Crystal  Symmetry  System  Method  Remark  Result
NaScF$_{4}$  R$\bar{3}$m  ε = +2.4% along [0001], all other strain components zero  PBEsol  -  total energy per atom referenced to zero strain 1.692 meV/atom; axial stress under uniaxial loading (tensile positive) 1.913 GPa
Ti4Al2CN  P-3m1  -3.6% biaxial strain in the (10-10) plane, other dimensions held  PBEsol  doubtful  total energy per atom referenced to zero strain 45.56 meV/atom
ordered Ge$_{0.5}$Si$_{0.5}$S$_{2}$  I$\bar{4}$  -1% (001) biaxial strain  SevenNet-l3i5 (machine-learned potential)  -  total energy per atom referenced to zero strain 0.284 meV/atom; average in-plane stress (tensile positive) -0.190 GPa
wurtzite copper(I) chloride  -  -3% (0001) biaxial strain  PBEsol  -  total energy per atom referenced to zero strain 6.800 meV/atom; average in-plane stress (tensile positive) -1.763 GPa